oxygen vacancy with incorporated hydrogen near the interface between amorphous Al2O3 and the amorphous InGa3Zn2O8 beneath it, 5.2 Å into the amorphous Al2O3 from interface 1 / r2SCAN (remark: one site in one model; a lower structure may be missing; not checked against measurements) / binding energy (positive if bound) relative to interstitial H 4.1 Å into the amorphous Al2O3, Fermi level at the CBM of amorphous InGa3Zn2O8 0.34 eV